DFT results

Crystal & System & Method & Remark & Result \\
\hline
Co substituting for one Ir atom in the first layer of the Ir(100) surface & - & rev-vdW-DF2 & the real surface reconstructs, unlike this one & height of the cobalt atom over the uppermost atoms of the pristine surface -0.08 Å; Co displacement from the ideal lattice site 0.08 Å; closest cobalt–iridium contact distance 2.58 Å; q$_{Bader}$(Co) 0.36 e; change in the slab's magnetic moment 1.3 μB; maximum host-atom displacement 0.02 Å \\
fluorine substituting for oxygen in amorphous InGaZnO$_4$ & at an O site originally bonded to Ga at 1.92 Å, Zn at 2.00 Å, Ga at 2.11 Å, In at 2.25 Å, Fermi level at the conduction band minimum, against ½F2 and ½O2 & HSE06 & a learned potential made the glass; not checked against measurements; one site in one model & charged-state formation energy (q = +1) -0.88 eV; charged-state formation energy (q = -1) 0.58 eV \\
oxygen vacancy in amorphous In–Zn–O (In:Zn = 1:2) & 156-atom sample no. 4, Fermi level at the conduction band minimum, against ½O2 & r2SCAN & a learned potential made the glass; not checked against measurements & formation energy of the energetically most favourable site, charge +2 1.34 eV; formation energy of the energetically most favourable site, charge 0 2.73 eV \\
an isolated pair of neutral F and Ti atoms & lowest electronic state found, relative to the separate atoms & scalar-relativistic CCSD(T) & not checked against measurements & V(r = 1.5 Å) -4.110 eV \\